{"compound": "O/Al(110) at a coverage of 1.1 atoms/nm²", "system": "recoil ejection of O from the surface, outermost O atom with 3 O-Al bonds to the surface, recoil along the outward surface normal, 0.90 nm² cell, 0 K", "method": "r²SCAN", "mean length of its O-Al bonds to the surface (before the kick) [Å]": 1.85, "Bader charge of the kicked O (before the kick) [e]": -1.77, "mean Bader charge of the Al bonded to it (before the kick) [e]": 0.68}